Calculated properties

SnSi<sub>5</sub>C<sub>6</sub> (P3m1, No. 156), neutral Si<sub>Sn</sub> center, 48-atom supercell, referenced to the pure elements / r2SCAN+D3(BJ) (remark: doubtful: it includes the strain energy of another functional's geometry) / formation energy -3.28 eV
Zr<sub>2</sub>Ta<sub>5</sub>C<sub>7</sub> (P-1, No. 2), neutral Zr<sub>Ta</sub> center (site 3 of 3), 28-atom supercell, referenced to the pure elements / PET-OMat-S (machine-learned potential) / formation energy -0.62 eV
cubic Laves phase Au<sub>2</sub>Na, neutral Na<sub>Au</sub> center, 24-atom simulation cell, Na-rich chemical potentials / PET-OMAD-S (machine-learned potential) / formation energy 0.09 eV
AlB2-type CrB<sub>2</sub>, neutral Vac<sub>B</sub> center, 24-atom simulation cell, B-rich chemical potentials / PBE (remark: doubtful: it includes the strain energy of another functional's geometry) / formation energy -0.02 eV
MgAl2H8, neutral Al vacancy in a sheet, 44-atom cell, from the pure elements / r²SCAN / formation energy 6.75 eV
Ta2NbIr (Fm-3m), neutral Ta vacancy, 32-atom cell, from the pure elements / rev-vdW-DF2 (remark: doubtful: it includes the strain energy of another functional's geometry) / formation energy 3.37 eV
TiGaAl (I4<sub>1</sub>md, No. 109), neutral Vac<sub>Ti</sub> center (next to 6 Al, 4 Ga and 2 Ti), 24-atom supercell, referenced to the pure elements / optB88-vdW (remark: doubtful: it includes the strain energy of another functional's geometry) / formation energy 1.62 eV
GeSiO4 (Pmmm), neutral Si-on-Ge antisite (site 2 of 2), 36-atom cell, from the pure elements / PBE+D3 (remark: doubtful: it includes the strain energy of another functional's geometry) / formation energy -3.46 eV
LaNiSi (I4<sub>1</sub>md, No. 109), neutral Ni<sub>i</sub> center, 30-atom supercell, referenced to the pure elements / r²SCAN (remark: doubtful: it includes the strain energy of another functional's geometry) / formation energy 0.36 eV
beta-Ge<sub>3</sub>N<sub>4</sub> (P6<sub>3</sub>/m, No. 176), neutral N<sub>i</sub> center, 28-atom simulation cell, Ge-rich chemical potentials / MACE-MPA-0 (machine-learned potential) / formation energy 4.07 eV
body-centered tetragonal ZnO, neutral Zn<sub>i</sub> center, in-plane strain: +3% biaxial, plane: (001), cell size: 32 atoms, μ_O at the O-rich limit / PBE+D3(BJ) (remark: doubtful: it includes the strain energy of another functional's geometry) / formation energy 5.14 eV
alpha-Ga<sub>4</sub>GeO<sub>8</sub>, neutral O<sub>i</sub> center, 26-atom supercell, referenced to the pure elements / LAK (remark: doubtful: it includes the strain energy of another functional's geometry) / formation energy 2.08 eV
alpha-Ga<sub>2</sub>O<sub>3</sub>, neutral Vac<sub>Ga</sub> center, 40-atom simulation cell, O-rich chemical potentials / MACE-MPA-0 (machine-learned potential) / formation energy 4.06 eV
RuB<sub>2</sub> (Pmmn, No. 59), neutral Vac<sub>B</sub> center, 24-atom simulation cell, Ru-rich chemical potentials / SevenNet-0 (machine-learned potential) / formation energy 0.63 eV
HfSi7C8 (Pm), neutral Si vacancy (site 2 of 7), 32-atom cell, from the pure elements / PBEsol (remark: doubtful: the cell, or its vacuum, may be too small for this result) / formation energy 4.98 eV
TiMo<sub>3</sub>N<sub>4</sub> (P-6m2, No. 187), neutral Vac<sub>N</sub> center (next to 3 Mo and 3 Ti), 32-atom supercell, referenced to the pure elements / PW91 (remark: doubtful: it includes the strain energy of another functional's geometry) / formation energy 2.76 eV
ordered In<sub>0.5</sub>Ga<sub>1.5</sub>S<sub>3</sub> (R3, No. 146), neutral In<sub>Ga</sub> center (site 3 of 3), 30-atom supercell, referenced to the pure elements / PBE / formation energy 0.11 eV
Zr<sub>4</sub>Al<sub>3</sub> (Cmmm, No. 65), neutral Al<sub>Zr</sub> center (8-fold site), 28-atom simulation cell, Al-rich chemical potentials / PBE / formation energy -0.08 eV
Nb<sub>6</sub>BC<sub>3</sub> (C2, No. 5), neutral B<sub>C</sub> center (next to 1 C and 8 Nb), 30-atom supercell, referenced to the pure elements / MACE-MPA-0 (machine-learned potential) / formation energy -0.43 eV
ordered InSb<sub>0.75</sub>As<sub>0.25</sub> (P-43m, No. 215), neutral As<sub>In</sub> center, 32-atom supercell, referenced to the pure elements / r²SCAN (remark: doubtful: it includes the strain energy of another functional's geometry) / formation energy 1.62 eV
HfPdSi (Pnma), neutral Pd vacancy, 24-atom cell, from the pure elements / PET-OMat-S (machine-learned potential) / formation energy 2.64 eV
HfZrCN (R3m, No. 160), neutral Zr<sub>Hf</sub> center, 28-atom supercell at +2% equibiaxial strain parallel to (0001), pure elements as reservoirs / PBE / formation energy 0.08 eV
Hf<sub>5</sub>Si<sub>3</sub> (P6<sub>3</sub>/mcm, No. 193), neutral H<sub>i</sub> center, 32-atom simulation cell, Si-rich chemical potentials / PW91 (remark: doubtful: it includes the strain energy of another functional's geometry) / formation energy -0.40 eV
ScInGaN<sub>3</sub> (Imm2, No. 44), neutral Vac<sub>Sc</sub> center, 30-atom supercell at -2.4% (001) epitaxial strain ({001} in tetragonal indexing), pure-element chemical potentials / LDA (remark: doubtful: it includes the strain energy of another functional's geometry) / formation energy 10.05 eV
InGa2Al2N5 (Cm), neutral In-on-Al antisite (site 2 of 2), 30-atom cell, from the pure elements / r²SCAN / formation energy 3.10 eV
alpha-SnO (P4/nmm), neutral Sn interstitial, 32-atom cell, O-rich / PBE+D3(BJ) / formation energy 6.54 eV
In<sub>4</sub>TeSe<sub>2</sub>S (P3m1, No. 156), neutral Vac<sub>Se</sub> center (site 2 of 2), 32-atom supercell, referenced to the pure elements / PBE+D3(BJ) / formation energy 2.34 eV
W3S4Se2 (P3m1), neutral Se interstitial, 36-atom cell, from the pure elements / PBE+D3(BJ) / formation energy 3.16 eV
thenardite (Na2SO4) (Fddd), neutral Na vacancy, 42-atom cell, from the pure elements / PET-OMat-S (machine-learned potential) / formation energy 3.94 eV
MgZn<sub>5</sub>O<sub>6</sub> (P3m1, No. 156), neutral Mg<sub>Zn</sub> center (site 1 of 5), 36-atom supercell, referenced to the pure elements / PBEsol / formation energy -2.45 eV
TaNbN (P31m), neutral N vacancy (site 1 of 2), 27-atom cell, from the pure elements / SevenNet-l3i5 (machine-learned potential) / formation energy 2.73 eV
CuAl2-type Zr<sub>2</sub>Fe, neutral H<sub>i</sub> center, 24-atom simulation cell, Zr-rich chemical potentials / LDA (remark: doubtful: it includes the strain energy of another functional's geometry) / formation energy -0.73 eV